First-principles data

compound & space group & system & method & remark & result \\
\hline
pristine W(110) & - & surface W atom (bonded to 10 W, and to Ti of the adsorbate; 0.1 Å below the adsorbate-free surface's top heavy atom; W-W 2.66 to 3.27 Å, W-adsorbate Ti 2.55 Å) beside the adsorbed product of the step Ti(NMe2)4 → Ti(NMe2)3* + NMe2*, coverage 0.88 per nm² & r2SCAN ΔSCF on r2SCAN+rVV10 geometries & its lab check passed, but had no case like this; the product may have lower forms & W 4f7/2 BE (vs. E$_{F}$, one-point calibration to experiment) 30.70 eV; tungsten 4f7/2 core-electron binding energy shift (ΔCEBE) from the same level in the substrate -0.69 eV; initial-state W 4f7/2 chemical shift referenced to the substrate signal -0.62 eV; final-state (screening) contribution to the W 4f7/2 binding energy shift from the substrate line -0.07 eV \\
gaseous TiCl(NMe2)2⁻ & - & triplet, anion of: chlorobis(dimethylamido)titanium & ωB97X-D3(BJ) & a ground state's spin is unsure & r(Ti-Cl) 2.388 angstrom; center-to-ligand Ti-N separation 2.000 angstrom; smallest Cl–Ti–N bond angle 119 degrees; maximum bond angle θ(Cl-Ti-N) 128 degrees; θ(N–Ti–N) 111 degrees \\
the gas-phase reaction Ru(hfac)2(CO)2 → Ru(hfac)(CO)2 + hfac & - & hfac: hexafluoroacetylacetonato & r2SCAN-D4//PBE0-D3(BJ) & not checked against measurements & bond dissociation energy at 298 K (as an enthalpy) 343.7 kJ/mol \\
aqueous dissociation ([Ce(C$_{5}$H$_{7}$O$_{2}$)(H$_{2}$O)$_{7}$]^2+ = [Ce(C$_{5}$H$_{7}$O$_{2}$)(OH)(H$_{2}$O)$_{5}$]^+ + H$_{2}$O + H^+) & - & ligand, in any protonation state: acetylacetonate & ωB97M-V/SMD//B3LYP-D4 with no outer waters and a literature proton hydration energy & this method missed its lab check; the method's mean absolute error on like measurements is 4.1 log units & acid ionization constant (pK_a) at 25 °C 10.6; Δ$_{r}$G° at 25 °C 60.2 kJ/mol \\
gaseous isocyanic acid (HNCO) & - & C atom (bonded to O and N), isolated molecule & r2SCAN ΔSCF on r2SCAN+rVV10 geometries & - & C 1s core-electron binding energy (CEBE) relative to vacuum after calibration to a single measured line 295.87 eV; XPS chemical shift of C 1s vs. C bonded to 4 H in CH$_{4}$(g) 5.02 eV; initial-state C 1s chemical shift referenced to C bonded to 4 H atoms in the free CH$_{4}$ molecule 4.49 eV; screening contribution to the C 1s binding energy shift with respect to C bound to 4 H atoms in gaseous CH$_{4}$ 0.53 eV \\
isolated system of one neutral chlorine atom and one neutral tantalum atom & - & lowest electronic state found, head-on collision, by centre-of-mass energy & scalar-relativistic CCSD(T) & not checked against measurements; lacks spin-orbit coupling, which matters here & distance of closest approach at 10 eV 1.524 angstrom; distance of closest approach at 30 eV 1.326 angstrom; distance of closest approach at 100 eV 1.061 angstrom \\
sulfur substituting for aluminum at the Σ5 (310)[001] symmetric tilt grain boundary in θ-CuAl$_{2}$ & - & one solute atom per 0.91 nm² & r²SCAN & not checked against measurements & change in Griffith work of interfacial separation per solute atom (Rice-Wang, negative if embrittling), solute kept at the site where cleavage finds it -0.66 eV; work of separation with solute minus that without, per area (solute not moved to another surface site after cleavage) -0.12 J/m²; free surface segregation energy E$_{seg}$ (bulk CuAl$_{2}$ substitutional reference, solute not moved from its as-cleaved site, exothermic negative) -1.68 eV \\
MFM capacitor at V = 0 (film: Pca21 Hf$_{0.5}$Zr$_{0.5}$O$_{2}$ (001), both electrodes: Mo (110)) & - & 8 cation planes thick, ordered alloy, bcc Mo strained to fit the film, abrupt single-domain model, polarization counted from cubic fluorite, with W in place of all the outermost cations and 1 O added for each outermost cation at its top interface & r2SCAN+rVV10 & not checked against measurements; such voltages were far off in lab checks, mostly with the wrong sign & V$_{bi}$ at D = 0 (top electron barrier minus bottom) 0.31 V \\
Rh2Si-terminated MnP-type RhSi(101) / 2.6 O atoms per nm² / Rh2Si-terminated MnP-type RhSi(101) junction & - & listed from the bottom up, close-packed rows parallel, the two leads aligned & PBEsol + Landauer transport & the same calculation in r2SCAN missed its lab check on sharp joins of pure metals; an idealized interface; may not be converged; sensitive to the cell, as the crystal has few channels; a lower structure may exist & ASR (area-specific resistance) 11.9 fΩ m²; R̄ 68.3 %; area-normalized Landauer conductance 0.05744 ×10¹⁵ S/m² \\
AlN & P63mc & cleavage through a sheet of interstitial H in the (10-10) plane, wurtzite structure, 12.95 H per nm² or 2 per primitive cell of the plane, neutral cell, cut between atomic planes 1.79 Å apart, with Al and N outermost on both sides & r²SCAN & not checked against measurements; the guests' form in the crystal is probably only metastable & rigid ΔW$_{sep}$ per H atom (doped minus pure crystal) -0.70 eV; critical cleavage stress σ$_{c}$ for rigid separation 34.6 GPa; relative change in cohesive strength (peak traction) vs. the pure crystal -22.2 % \\
interstitially incorporated Cu in amorphous Si$_{3}$N$_{4}$ & - & charge -1, Fermi level at mid-gap, mean over cells' lowest sites & r2SCAN+rVV10 on r2SCAN geometries & not checked against measurements; a learned potential made the glass; the guest binds to a flaw of the glass in some cells & solution energy with respect to elemental bulk Cu 1.49 eV; dissolution energy with respect to a free Cu atom -2.64 eV \\
gaseous InI & - & name: indium monoiodide & ωB97X-D3(BJ) & - & r(In-I) 2.698 angstrom \\
the reaction AlHCl* → AlCl* + H* on Al/Sc-terminated Al3Sc(111) & - & - & harmonic transition-state theory on rev-vdW-DF2 & this method missed its lab check on barriers & log10(k$_{f}$/s⁻¹) at 200 °C 9.1; log10(k$_{f}$/s⁻¹) at 300 °C 9.8; log10(k$_{f}$/s⁻¹) at 400 °C 10.4; log₁₀(k_−1/s⁻¹), reverse step, per site with θ = 1 for each reacting adsorbate, T = 300 °C 8.6 \\
formation of CoCl(NH$_{3}$)⁻ and Cl from the weakly bound fragment complex CoCl$_{2}$(NH$_{3}$)⁻ in the gas phase & - & - & ωB97M-V//ωB97X-D3(BJ) & not checked against measurements; a ground state's spin is unsure & energy change on dissociation at 0 K 5.06 eV \\
polar orthorhombic (Pca21) HfO2 with La on 6.25% of the cation sites, Al on 6.25% of the cation sites and compensating vacancies on 3.12% of the O sites & - & stress-free, one quasi-random Hf28La2Al2O62 cell, single domain, axis 1 the long one and 3 along the polarization as counted from fluorite & r²SCAN & not checked against measurements; the polar phase is strongly distorted & piezoelectric modulus d$_{33}$ -2.6 pm/V; piezoelectric modulus d$_{31}$ -4.8 pm/V; piezoelectric modulus d$_{32}$ -3.2 pm/V; piezoelectric modulus d$_{15}$ -5.1 pm/V; piezoelectric modulus d$_{24}$ 11.2 pm/V; clamped-film piezoelectric coefficient d33,f along c -4.57 pm/V \\
gas-phase electron-impact dissociative ionization WF$_{2}$(OH) + e⁻ → OH⁺ + WF$_{2}$ + 2e⁻ & - & - & B2GP-PLYP-D3(BJ)//ωB97X-D3(BJ) & not checked against measurements; a ground state's spin is unsure & thermochemical onset at 0 K 17.25 eV \\
hydroxylated anatase TiO$_{2}$(001) with 4.7 μ1-OH per nm² & - & etch step *Ti + *OH + HF(g) + NH3(g) → *Ti-F + H2O(g) + NH3(g) (HF turning OH into H2O, with NH3 as the proton's relay), 1.28 nm² cell & rev-vdW-DF2//r2SCAN+rVV10 & not checked against measurements; a barrierless path may exist; a higher saddle may lie on the way; the product is barely a minimum; the saddle covers only a later part of the step; the saddle covers only part of the step & reverse barrier from the adsorbed products 0.01 eV \\
wurtzite-structure (B4) CoO(0001) with 5.7 bridging OH per nm², standing in for the native oxide of cobalt & - & reaction O-H* + HfCp(OMe)3 → O-Hf(OMe)3* + CpH (HfCp(OMe)3 = (cyclopentadienyl)trimethoxohafnium), 1.40 nm² cell, gas at 10 Pa & transition-state theory on HSE06-D3(BJ)//r2SCAN+rVV10 & r2SCAN+rVV10 missed its lab check on sticking probabilities; includes a rearrangement of the surface; other bonds change too; with estimated vibrations & log10 of the net turnover frequency in s⁻¹ at 150 °C, neglecting competing reactions 4.1; log10 of the net turnover frequency in s⁻¹ at 250 °C, neglecting competing reactions 4.1; log10 of the net turnover frequency in s⁻¹ at 350 °C, neglecting competing reactions 4.1; log10 of the net turnover frequency in s⁻¹ at 450 °C, neglecting competing reactions 4.0 \\
low-density amorphous InGaZnO$_{4}$ (5.24 g/cm³) & - & O atom (bonded to 2 In, 1 Ga and 1 Zn; 2.59 Å from the defect) at an O vacancy holding two H (charge +2; as one H on metal and a hydroxyl; the missing O was bonded to 2 In and 2 Zn; nearest metals In at 2.0 Å, In at 2.2 Å, Zn at 2.2 Å, Zn at 2.3 Å and Ga at 3.4 Å) & LAK on r2SCAN geometries & such values missed their lab check; a learned potential made the glass & C_Q(¹⁷O) 2.31 MHz \\
InGaZnO4 (R3m) with Ca on 11.1% of the Zn sites (1.4×10²¹ cm⁻³) & - & crystal with Ga and Zn in separate layers, periodic array of neutral dopants, at the undoped r2SCAN lattice, no spin-orbit coupling & r²SCAN & not checked against measurements & conduction band velocity normalized to the undoped band's at the level one electron per dopant would reach (corrected for the dopant array's band folding) 0.99; spectral weight of the unfolded conduction band at the hypothetical E$_{F}$ for n = N$_{dopant}$ 97 %; proportion of conduction-band wavefunction weight on Ca sites at E$_{F}$ assuming one electron per dopant 0.2 %; projected weight of the undoped conduction band on the atom to be replaced, at the level one electron per dopant would reach 0.8 % \\
Si-terminated NiSi$_{2}$(111): SiH$_{2}$OC(CH$_{3}$)(CHC(CH$_{3}$)(O))* -> SiHOC(CH$_{3}$)(CHC(CH$_{3}$)(O))* + H* & - & - & r2SCAN+rVV10//rev-vdW-DF2 & not checked against measurements & reaction energy E$_{rxn}$, non-interacting separate adsorbates -0.24 eV \\
YMgAg & P-62m & r2SCAN structure & r2SCAN + Boltzmann transport with a constant mean free path & not checked against measurements & transverse orbital magnetoresistance Δρ/ρ at Bλ = 100 T nm (averaged over three axes) 1.9 %; transverse orbital magnetoresistance Δρ/ρ at Bλ = 1000 T nm (averaged over three axes) 44 %; orbital contribution to the longitudinal magnetoresistance at Bλ = 100 T nm, averaged over x, y and z 1.1 %; orbital contribution to the longitudinal magnetoresistance at Bλ = 1000 T nm, averaged over x, y and z 19 % \\
isolated system of one neutral lithium atom and one neutral fluorine atom & - & lowest electronic state found & scalar-relativistic r2SCAN & - & energy difference ΔE between the second-lowest and lowest electronic configurations found at a separation of 0.1 Å 0.82 eV; energy difference ΔE between the second-lowest and lowest electronic configurations found at a separation of 0.125 Å 0.65 eV; energy difference ΔE between the second-lowest and lowest electronic configurations found at a separation of 0.15 Å 0.65 eV \\
adsorbed SiN(CH$_{3}$)$_{2}$ on Ni/Si-terminated NiSi(111) & - & - & rev-vdW-DF2 & this method missed its lab check & formation energy referenced to gas-phase CH$_{4}$, NH$_{3}$, SiH$_{4}$ and H$_{2}$ 0.28 eV \\